Q: What does PBEsol on r²SCAN geometries give for Ga on Al's site in PtAl2 [Fm-3m] (remark: not checked against measurements)?
A: The Ga impurity formation energy, referenced to bulk Ga and bulk Al is 0.40 eV.